Computed values

Formula & System & Method & Remark & Result \\
\hline
hydroxylated monoclinic HfO2(001), with 7.6 bridging OH per nm² & O atom (in C9H21O3Ti; bonded to C and Ti, and to Hf of the surface) of the adsorbed product of the step O-H* + Ti(OiPr)4 → O-Ti(OiPr)3* + iPrOH, coverage 0.95 per nm² & PBEsol ΔSCF on r²SCAN+rVV10 geometries & its lab check passed, but had no case like this; the product may have lower forms & O 1s binding energy (referenced to the vacuum level of the adsorbate-free surface, calibrated to one measured line) 536.40 eV; O 1s core-level shift with respect to the substrate line 1.00 eV \\
hydroxylated (0001) surface of wurtzite ZnO with 5.6 bridging OH groups per nm² & surface O atom (bonded to Zn, and to Ti of the adsorbate; 0.6 Å above the adsorbate-free surface's top heavy atom) beside the adsorbed product of the step O-H* + Ti(OiPr)4 → O-Ti(OiPr)3* + iPrOH, coverage 0.92 per nm² & r²SCAN ΔSCF on r²SCAN+rVV10 geometries & its lab check passed, but had no case like this; the slab has an unscreened polarization field; the slab's own field lowers the top's lines by roughly 0.2 eV against the substrate's; the product may have lower forms & O 1s binding energy (referenced to the vacuum level of the adsorbate-free surface, calibrated to one measured line) 532.65 eV; O 1s core-level shift with respect to the substrate line -0.62 eV; initial-state term of ΔE$_B$(O 1s) relative to the substrate line -0.72 eV \\